NbS8SnTi2 [C2], two-dimensional crystal, 1 ML / r2SCAN+D3(BJ) / cleavage energy 0.4 J/m2
BrCl2Tl [Cm], two-dimensional crystal, 1 ML / rVV10 / cleavage energy 0.2 J/m2
TlCrO2Cl2 [Pmm2], sheet, 1 layer / rVV10 / cleavage energy 0.3 J/m2
ordered InSe0.5S0.5 [Pmn21], two-dimensional crystal, 1 ML / MACE-MPA-0+D3(BJ) (machine-learned potential) / cleavage energy 0.3 J/m2